{"compound": "α-quartz SiO2(0001) with 9.7 geminal silanols per nm²", "system": "reaction O-H* + SiMe3(NMe2) → O-SiMe3* + HNMe2 (first ligand exchange), 1.44 nm² slab cell", "method": "r2SCAN+rVV10", "H-N distance at the transition state (a bond that the reaction forms) [Å]": 1.02, "Si-O distance at the transition state (a bond that the reaction forms) [Å]": 1.97, "O-H distance at the transition state (a bond that the reaction breaks) [Å]": 2.11, "Si-N distance at the transition state (a bond that the reaction breaks) [Å]": 1.99, "lower bound on the transition state's imaginary frequency [cm-1]": 47}
{"compound": "amorphous HfO2 with 6.7×10¹⁴ OH/cm²", "system": "reaction C4H10N* + H* → BuNH2 at a full inhibitor layer of butylamine (bound by BuNH2 + OH* → C4H10N* + H2O; 4.2 per nm²), lateral cell area: 1.19 nm²", "method": "r2SCAN+rVV10", "remark": "one patch of a glass that a learned potential made", "H-N distance at the transition state (a bond that the reaction forms) [Å]": 1.40, "O-H distance at the transition state (a bond that the reaction breaks) [Å]": 1.12, "N-Hf distance at the transition state (a bond that the reaction breaks) [Å]": 2.24, "lower bound on the transition state's imaginary frequency [cm-1]": 700, "zero-point correction to the activation barrier [eV]": -0.09}
{"compound": "pristine (100) surface of TiN", "system": "reaction triazole → C2H2N3* + H* (by N-H scission, with the H going to the surface's N; triazole = 1,2,4-triazole), lateral cell area: 1.16 nm²", "method": "r2SCAN+rVV10", "H-N distance at the transition state (a bond that the reaction forms) [Å]": 1.30, "N-H distance at the transition state (a bond that the reaction breaks) [Å]": 1.29, "lower bound on the transition state's imaginary frequency [cm-1]": 1088}
{"compound": "NH2/OH/NH-terminated amorphous Si2N2O (1.7, 3.4 and 3.4 groups/nm², respectively)", "system": "reaction O-H* + HfCp(NMe2)3 → O-Hf(C5H5)(NMe2)2* + HNMe2 (HfCp(NMe2)3 = (cyclopentadienyl)tris(dimethylamido)hafnium), lateral cell area: 1.18 nm²", "method": "r2SCAN+rVV10", "remark": "one patch of a glass that a learned potential made; the slab has a lower form", "H-N distance at the transition state (a bond that the reaction forms) [Å]": 1.23, "Hf-O distance at the transition state (a bond that the reaction forms) [Å]": 3.40, "O-H distance at the transition state (a bond that the reaction breaks) [Å]": 1.27, "Hf-N distance at the transition state (a bond that the reaction breaks) [Å]": 2.19, "lower bound on the transition state's imaginary frequency [cm-1]": 421, "zero-point correction to the transition-state energy (relative to the separated reactants) [eV]": -0.01}
{"compound": "β-phase Si3N4(0001) with surface group densities of 6.0 nm⁻² (NH2) and 6.0 nm⁻² (NH)", "system": "reaction N-H* + SiH(NMe2)3 → N-SiH(NMe2)2* + HNMe2 (first ligand exchange), 1.50 nm² slab cell", "method": "r2SCAN+rVV10", "H-N distance at the transition state (a bond that the reaction forms) [Å]": 1.24, "Si-N distance at the transition state (a bond that the reaction forms) [Å]": 2.12, "N-H distance at the transition state (a bond that the reaction breaks) [Å]": 1.36, "Si-N distance at the transition state (a bond that the reaction breaks) [Å]": 1.90, "lower bound on the transition state's imaginary frequency [cm-1]": 1140}
{"compound": "amorphous Al2O3 with 7.2×10¹⁴ OH/cm²", "system": "reaction C2H2N3* + H2 → triazole + H* at a full inhibitor layer of 1,2,4-triazole (bound by triazole + OH* → C2H2N3* + H2O; 2.7 per nm²), lateral cell area: 1.11 nm²", "method": "r2SCAN+rVV10", "remark": "one patch of a glass that a learned potential made; the slab has a lower form", "H-N distance at the transition state (a bond that the reaction forms) [Å]": 1.20, "H-Al distance at the transition state (a bond that the reaction forms) [Å]": 1.77, "H-H distance at the transition state (a bond that the reaction breaks) [Å]": 1.19, "N-Al distance at the transition state (a bond that the reaction breaks, shorter of two) [Å]": 1.99, "N-Al distance at the transition state (a bond that the reaction breaks, longer of two) [Å]": 2.61, "lower bound on the transition state's imaginary frequency [cm-1]": 860}
{"compound": "hydroxylated monoclinic ZrO2(-111), with 4.5 bridging OH per nm²", "system": "reaction O-H* + Hf(NMe2)4 → O-Hf(NMe2)3* + HNMe2 (first ligand exchange), 1.33 nm² cell", "method": "r2SCAN+rVV10", "H-N distance at the transition state (a bond that the reaction forms) [Å]": 1.40, "Hf-O distance at the transition state (a bond that the reaction forms) [Å]": 2.27, "O-H distance at the transition state (a bond that the reaction breaks) [Å]": 1.16, "Hf-N distance at the transition state (a bond that the reaction breaks) [Å]": 2.27, "lower bound on the transition state's imaginary frequency [cm-1]": 703}
{"compound": "a-InGaZnO4 surface, OH coverage 6.9 nm⁻²", "system": "reaction O-H* + O-Zr(C5H5)(NMe2)2* → (O)2Zr(C5H5)(NMe2)* + HNMe2 (later ligand exchange; following O-H* + ZrCp(NMe2)3 → O-Zr(C5H5)(NMe2)2* + HNMe2; the grafted Zr is bonded to two O of the surface), 1.16 nm² slab cell", "method": "r2SCAN+rVV10", "remark": "one patch of a glass that a learned potential made", "H-N distance at the transition state (a bond that the reaction forms) [Å]": 1.35, "Zr-O distance at the transition state (a bond that the reaction forms) [Å]": 2.09, "O-H distance at the transition state (a bond that the reaction breaks) [Å]": 1.17, "Ga-N distance at the transition state (a bond that the reaction breaks) [Å]": 1.92, "Zr-N distance at the transition state (a bond that the reaction breaks) [Å]": 3.75, "lower bound on the transition state's imaginary frequency [cm-1]": 769}
{"compound": "Mo(110), with half a layer of O in threefold hollows (2×1)", "system": "reaction N2H4 → NHNH2* + H* (dissociative adsorption), 1.12 nm² cell", "method": "r2SCAN+rVV10", "H-N distance at the transition state (a bond that the reaction breaks) [Å]": 1.43, "lower bound on the transition state's imaginary frequency [cm-1]": 734}
{"compound": "hydroxylated wurtzite ZnO(10-10), with 3.0 terminal OH, 3.0 bridging OH and 3.0 H2O per nm²", "system": "reaction O-H* + Hf(NEtMe)4 → O-Hf(NEtMe)3* + HNEtMe (first ligand exchange), 1.34 nm² slab cell", "method": "r2SCAN+rVV10", "H-N distance at the transition state (a bond that the reaction forms) [Å]": 1.38, "Hf-O distance at the transition state (a bond that the reaction forms) [Å]": 2.23, "O-H distance at the transition state (a bond that the reaction breaks) [Å]": 1.15, "Hf-N distance at the transition state (a bond that the reaction breaks) [Å]": 2.18, "lower bound on the transition state's imaginary frequency [cm-1]": 410}
{"compound": "rutile SnO2(110), hydroxylated with 4.7 terminal OH/nm² and 4.7 bridging OH/nm²", "system": "reaction O-H* + O-Sn(NMe2)3* → (O)2Sn(NMe2)2* + HNMe2 (later ligand exchange; following O-H* + Sn(NMe2)4 → O-Sn(NMe2)3* + HNMe2; the grafted Sn is bonded to one O and one OH of the surface), 1.29 nm² slab cell", "method": "r2SCAN+rVV10", "remark": "sensitive to the slab's thickness", "H-N distance at the transition state (a bond that the reaction forms) [Å]": 1.65, "O-H distance at the transition state (a bond that the reaction breaks) [Å]": 1.02, "Sn-N distance at the transition state (a bond that the reaction breaks) [Å]": 2.12, "lower bound on the transition state's imaginary frequency [cm-1]": 559}
{"compound": "bare W(110)", "system": "reaction C6H6N* + H2O → aniline + OH* at a full inhibitor layer of aniline (bound by aniline → C6H6N* + ½ H2; 2.0 per nm²), 1.48 nm² cell", "method": "r2SCAN+rVV10", "remark": "the saddle covers only part of the step; the top comes before the co-reactant splits", "H-N distance at the transition state (a bond that the reaction forms) [Å]": 3.30, "O-H distance at the transition state (a bond that the reaction breaks) [Å]": 0.96, "N-W distance at the transition state (a bond that the reaction breaks, shorter of two) [Å]": 2.11, "N-W distance at the transition state (a bond that the reaction breaks, longer of two) [Å]": 2.29, "C-W distance at the transition state (a bond that the reaction breaks, shortest of 11) [Å]": 2.12, "C-W distance at the transition state (a bond that the reaction breaks, longest of 11) [Å]": 2.81}